| Formula | Symmetry | Case | Theory | Remark | Result |
|---|---|---|---|---|---|
| tetragonal Fe1 O2 S1 Sr1 | P4/mmm | - | DFT (LDA) | - | formation energy per atom -1.67 eV atom⁻¹ |
| monoclinic Al1 Ga5 P6 | Cm | - | GLLB-SC | doubtful | CBM effective mass 0.35 m_e |
| orthorhombic CaHfO3 | Pnma | +1.5% biaxial strain in the (100) plane | DFT (LDA) | - | hole conductivity effective mass (directional harmonic mean) 0.799 m_e; strain energy Es 5.167 meV atom⁻¹; direction-averaged in-plane stress σip (positive for tension) 4.718 GPa |
| zinc-blende SnGe | - | +2.25% shear, axes [110] and [001] | LAK | - | density of states within about 0.2 eV of the Fermi energy 0.009 states/eV per atom |
| trigonal Pb3 Se4 Zn1 | P3m1 | - | DFT-PBEsol | - | formation energy per atom -0.37 eV atom⁻¹ |
| trigonal As2 Ga3 P1 | P3m1 | at 2 GPa | GFN1-xTB (tight binding) | - | cell volume per atom 22.7 Å³/atom |
| In4P2AsSb | P-4m2 | at 4 GPa | DFT-PBEsol | - | minimum optical phonon frequency ω_min at the Γ point (imaginary modes negative) 33.91 1/cm |
| trigonal Cd4 Mg2 S3 Se3 | P3m1 | at 4 GPa | DFT-r2SCAN | - | unit-cell edge length a 4.118 Å; c-axis length 20.14 Å; theoretical density 4.668 g/cm3; mean nearest-neighbor separation 2.492 Å; d_min(S–first shell) 2.392 Å; longest S–neighbour distance in the first coordination sphere 2.510 Å |